crystal	space group	system	theory	remark	result
ZrC (zirconium carbide)	#225	gold impurity atoms dissolved, element-rich limits at μi = μi(pure element) or where a vacancy formation energy reaches zero, other compounds neglected	r2SCAN	not checked against measurements	activation energy for interstitial diffusion at equilibrium under Zr-rich conditions, referenced to the most stable site 7.18 eV; activation energy for interstitial diffusion at equilibrium under C-rich conditions, referenced to the most stable site 6.03 eV
Ni2Si (dinickel silicide)	#62	sodium impurity atoms dissolved, element-rich limits at μi = μi(pure element) or where a vacancy formation energy reaches zero, other compounds neglected	optB86b-vdW on r2SCAN geometries	not checked against measurements; the whole cell distorts, so it may depend on the cell's size; this route is in doubt	activation energy for interstitial diffusion at equilibrium under Ni-rich conditions, referenced to the most stable site 5.01 eV; activation energy for interstitial diffusion at equilibrium under Si-rich conditions, referenced to the most stable site 4.55 eV
Ti	P63/mmc	dissolved Pd	RPBE on r2SCAN geometries	the same calculation in r2SCAN missed its lab check; this route is in doubt	equilibrium interstitial diffusion activation energy Q, measured from its lowest-energy site 2.49 eV
RhSi (rhodium silicide)	#62	antimony impurity atoms dissolved, element-rich limits at μi = μi(pure element) or where a vacancy formation energy reaches zero, other compounds neglected	r2SCAN	not checked against measurements	activation energy for interstitial diffusion at equilibrium under Rh-rich conditions, referenced to the most stable site 6.49 eV; activation energy for interstitial diffusion at equilibrium under Si-rich conditions, referenced to the most stable site 4.80 eV
VN (vanadium nitride)	#187	zinc impurity atoms dissolved, element-rich limits at μi = μi(pure element) or where a vacancy formation energy reaches zero, other compounds neglected	RPBE on r2SCAN geometries	not checked against measurements; a structure wasn't relaxed in its final electronic state	activation energy for interstitial diffusion at equilibrium under V-rich conditions, referenced to the most stable site 7.20 eV; activation energy for interstitial diffusion at equilibrium under N-rich conditions, referenced to the most stable site 9.15 eV
ZrB2 (zirconium diboride)	#191	vanadium impurity atoms dissolved, element-rich limits at μi = μi(pure element) or where a vacancy formation energy reaches zero, other compounds neglected	PBEsol on r2SCAN geometries	not checked against measurements; may not be converged with the cell's size; this route is in doubt	activation energy for interstitial diffusion at equilibrium under Zr-rich conditions, referenced to the most stable site 9.12 eV; activation energy for interstitial diffusion at equilibrium under B-rich conditions, referenced to the most stable site 12.36 eV
NbC (niobium carbide)	#225	tin impurity atoms dissolved, element-rich limits at μi = μi(pure element) or where a vacancy formation energy reaches zero, other compounds neglected	r2SCAN	not checked against measurements; this route is in doubt	activation energy for interstitial diffusion at equilibrium under Nb-rich conditions, referenced to the most stable site 11.01 eV; activation energy for interstitial diffusion at equilibrium under C-rich conditions, referenced to the most stable site 11.07 eV
W	Pm-3n	dissolved Ag	r2SCAN	this method missed its lab check	equilibrium interstitial diffusion activation energy Q, measured from its lowest-energy site 7.86 eV
IrO2 (iridium oxide)	#136	sodium impurity atoms dissolved, element-rich limits at μi = μi(pure element) or where a vacancy formation energy reaches zero, other compounds neglected	optB86b-vdW on r2SCAN geometries	not checked against measurements	activation energy for interstitial diffusion at equilibrium under Ir-rich conditions, referenced to the most stable site 1.79 eV; activation energy for interstitial diffusion at equilibrium under O-rich conditions, referenced to the most stable site 4.62 eV
Pd2Si (palladium silicide)	#189	indium impurity atoms dissolved, element-rich limits at μi = μi(pure element) or where a vacancy formation energy reaches zero, other compounds neglected	optB86b-vdW on r2SCAN geometries	not checked against measurements	activation energy for interstitial diffusion at equilibrium under Pd-rich conditions, referenced to the most stable site 4.76 eV; activation energy for interstitial diffusion at equilibrium under Si-rich conditions, referenced to the most stable site 3.10 eV